First-principles data

According to r²SCAN, Zr2HI3Br3 in No. 38 has a ratio of the highest to the middle plasma frequency in r2SCAN of 9.8.
According to r²SCAN, Zr2SeBr5 in No. 38 has a ratio of the highest to the middle plasma frequency in r2SCAN of 10.9.
According to r²SCAN, CsAuCl3 in P2/m has a ratio of the highest to the middle plasma frequency in r2SCAN of 8.5.
According to r²SCAN, Cs2Au2Cl5 in No. 65 has a ratio of the highest to the middle plasma frequency in r2SCAN of 5.2.